First-principles data

* Sr2FeZnO6 (Fm-3m), under 3 GPa: PBEsol+DMFT long-time d-shell moment in the paramagnet (maximum over sites) 2.876 Bohr magnetons, largest equal-time local magnetic moment of any d shell 3.144 Bohr magnetons
* BaTiAs2O8 (P-3): r2SCAN median ħω of optical transitions 8.510 eV
* FePt3Ni4 (Immm): EAM (force field) incompressibility 202 GPa
* AgTlMnTe2 (F222), at 0.5 GPa: r2SCAN largest local spin magnetic moment μ_spin 4.265 Bohr magnetons
* PuNi5 (P6/mmm): PBEsol a-axis length 4.804 Å, unit-cell parameter c 3.896 Å, crystallographic density Dx 11.46 g/cm^3, average nearest-neighbour interatomic distance 2.455 Å, shortest bond length from Pu to its first coordination sphere 2.773 Å, maximum first-shell bond length around plutonium 3.093 Å; vs experimental value: a = 4.872, c = 3.98 Å (CaZn5 type), density 10.8 g/cm³ (CaZn5 type, X-ray)
* K2SrSb2O7 (I4/mmm): PBEsol softest optical mode frequency at q = 0 (negative if unstable) 93.85 cm-1
* Co2PtNi2Al5 (P4mm): PBEsol DOS within ~0.2 eV of EF 0.516 states/eV per atom
* α-tetrathiafulvalene (C6H4S4), under 4 GPa: PBEsol+D3(BJ) theoretical direct band gap 0.865 eV
* monoclinic BaBiO3 (C2/m), under 12 GPa: HISS theoretical direct band gap 2.780 eV
* Rh4NiAl5 (P4/mmm): vdW-DF-C09 formation enthalpy -0.97 eV per atom
* Rb2SiSb2 (Ibam): PBEsol (remark: without LO-TO splitting) highest optical phonon frequency at Γ 356 cm-1
* HfNb3Co8Al4 (Pm-3m): HSE06 net magnetization 0.44 μB per atom
* CaCu3O4 (Cmmm): HSE06 (remark: doubtful) net magnetization 0.12 μB per atom
* ordered BaZn0.5Cd0.5 (Imm2): r2SCAN Fermi velocity averaged over the Fermi surface 3.923 10⁵ m/s
* SnHg2STe2 (P-3m1): r2SCAN formation enthalpy -0.12 eV per atom
* LaY5Bi6 (C2/m): r2SCAN DOS within ~0.4 eV of EF 0.123 states/eV per atom